DFT results

Task: estimate the DFT-r2SCAN result for tetragonal Na2Pd4CdIn (space group P4/mmm, No. 123).
Answer: compression modulus 92 GPa

Q: What does DFT-r2SCAN give for trigonal LiYCu2As2 (space group P-3m1, No. 164)?
A: The compression modulus is 84 GPa.

Task: estimate the DFT-r2SCAN result for orthorhombic LuMgNi2B8 (space group Amm2, No. 38).
Answer: compression modulus 202 GPa

Q: What does DFT-r2SCAN give for orthorhombic Mo2CuAl2B2 (space group Cmmm, No. 65)?
A: The compression modulus is 204 GPa.

Task: estimate the DFT-r2SCAN result for NaAgRh2O4 (space group P2/m).
Answer: compression modulus 146 GPa

Q: What does DFT-r2SCAN give for hexagonal BaHgSn (space group P6_3/mmc, No. 194)?
A: The compression modulus is 36 GPa.

Q: What does DFT-r2SCAN give for Dy2Sc3S6 (space group C2/c)?
A: The compression modulus is 85 GPa.

Task: estimate the DFT-r2SCAN result for perovskite TbRhO3.
Answer: compression modulus 209 GPa

Task: estimate the DFT-r2SCAN result for rhombohedral Li4SrP2 (space group R-3m, No. 166).
Answer: compression modulus 44 GPa

Task: estimate the DFT-r2SCAN result for perovskite LaLuO3.
Answer: compression modulus 155 GPa

Task: estimate the DFT-r2SCAN result for orthorhombic Fe4GaB4 (space group Immm, No. 71).
Answer: compression modulus 229 GPa

Q: What does DFT-r2SCAN give for tetragonal Ba6HgSn3Ta2O18 (space group I4/m, No. 87)?
A: The compression modulus is 142 GPa.